{"compound": "Ti3TaIn2N2", "space_group": "P3m1, trigonal", "method": "r2SCAN", "net spin moment [μB per atom]": 0.00}
{"compound": "Pb3Ga4O12", "space_group": "P-1, triclinic", "method": "r2SCAN+rVV10", "net spin moment [μB per atom]": 0.00}
{"compound": "ZrNb3In2C2", "space_group": "P3m1", "method": "r2SCAN", "net spin moment [μB per atom]": 0.00}
{"compound": "Mo3Mn3B4", "space_group": "Amm2, orthorhombic", "method": "r2SCAN", "remark": "the magnetic order is undecided", "net spin moment [μB per atom]": 0.00}
{"compound": "MoMn3B4", "space_group": "Pm, monoclinic", "method": "r2SCAN", "net spin moment [μB per atom]": 0.91}
{"compound": "SrLaZnRuO6", "space_group": "Pc, monoclinic", "method": "r2SCAN", "net spin moment [μB per atom]": 0.00}
{"compound": "YAu2", "space_group": "I4/mmm, tetragonal", "method": "r2SCAN", "net spin moment [μB per atom]": 0.00}
{"compound": "Y3Os", "space_group": "Pnma, orthorhombic", "method": "r2SCAN", "net spin moment [μB per atom]": 0.00}
{"compound": "orthorhombic perovskite CaHfS3", "method": "r2SCAN", "net spin moment [μB per atom]": 0.00}
{"compound": "CdPuO4", "space_group": "Cmmm", "method": "r2SCAN", "net spin moment [μB per atom]": 0.00}
{"compound": "PbZrO4", "space_group": "I41/a, tetragonal", "method": "r2SCAN", "net spin moment [μB per atom]": 0.00}
{"compound": "CuGaCr4Se8", "space_group": "F-43m, cubic", "method": "r2SCAN", "remark": "the magnetic order is undecided", "net spin moment [μB per atom]": 0.86}
{"compound": "monoclinic Cr3Se4", "space_group": "C2/m, monoclinic", "method": "r2SCAN+rVV10", "net spin moment [μB per atom]": 1.43}
{"compound": "Zn3MnS4", "space_group": "P3m1, trigonal", "method": "HSEsol", "net spin moment [μB per atom]": 0.00}
{"compound": "K3O(NO2)", "space_group": "I4cm", "method": "r2SCAN", "net spin moment [μB per atom]": 0.00}
{"compound": "Cs2PbO2", "space_group": "P-1", "method": "r2SCAN+rVV10", "net spin moment [μB per atom]": 0.00}
{"compound": "MgSiAsP", "space_group": "I212121, orthorhombic", "method": "r2SCAN", "net spin moment [μB per atom]": 0.00}
{"compound": "KCu2NbS4", "space_group": "Ama2, orthorhombic", "method": "r2SCANh", "net spin moment [μB per atom]": 0.00}
{"compound": "MgGa2GeN4", "space_group": "I-42m, tetragonal", "method": "r2SCAN", "net spin moment [μB per atom]": 0.00}
{"compound": "Sr2Ru3O8", "space_group": "C2/m", "method": "r2SCAN", "net spin moment [μB per atom]": 0.00}
{"compound": "Ca4SbAsO", "space_group": "I4mm", "method": "r2SCAN+rVV10", "net spin moment [μB per atom]": 0.00}
{"compound": "CeCu2Si2", "space_group": "I4/mmm", "method": "r2SCAN", "net spin moment [μB per atom]": 0.00}
{"compound": "CeSiO4", "space_group": "I41/amd", "method": "r2SCAN", "net spin moment [μB per atom]": 0.00}
{"compound": "Dy2PdGe", "space_group": "P21/m, monoclinic", "method": "r2SCAN", "remark": "4f moments left out", "net spin moment [μB per atom]": 0.00}